First-principles data

Pd2Mo (space group Immm), V_Pd^{0} center | r²SCAN with the RPA's correction | RPA-corrected palladium vacancy formation energy 2.57 eV
PtPd2Ta (space group I4/mmm), V_Pd^{0} center | r²SCAN with the RPA's correction | RPA-corrected palladium vacancy formation energy 2.50 eV